Computed values

* PbO2 (space group R-3m): r²SCAN formation energy per atom -0.85 eV atom⁻¹; vs observed: PbO2 (tetragonal, P42/mnm): formation enthalpy = -274.5 kJ/mol (298 K)
* Rb3Pd9Ge4Si2 (space group Cm): r²SCAN formation energy per atom -0.47 eV atom⁻¹
* lithium magnesium aluminum oxide (LiMg2AlO4) (space group Cmmm): r²SCAN formation energy per atom -2.96 eV atom⁻¹
* Ni8OSe15 (space group Cm): r²SCAN formation energy per atom -0.31 eV atom⁻¹
* LuBi3O6 (space group R-3): HSE formation energy per atom -1.69 eV atom⁻¹
* CoPtHg8 (space group Pm-3m): r²SCAN formation energy per atom 0.00 eV atom⁻¹
* Be6BN4 (space group P3m1): r²SCAN formation energy per atom -0.95 eV atom⁻¹
* mercury cadmium palladium oxide (Hg8Cd7PdO16) (space group P-1): HSE formation energy per atom -0.63 eV atom⁻¹
* Y3Ge2Sb (space group Pmmn): r²SCAN formation energy per atom -1.06 eV atom⁻¹
* lithium yttrium copper oxide (LiY7Cu16O32) (space group P1): HSE formation energy per atom -1.56 eV atom⁻¹
* calcium chromium nitride (Ca3CrN3) (space group Cmcm): r²SCAN formation energy per atom -1.09 eV atom⁻¹
* MgTaCoOs intermetallic (space group F-43m): r²SCAN formation energy per atom -0.18 eV atom⁻¹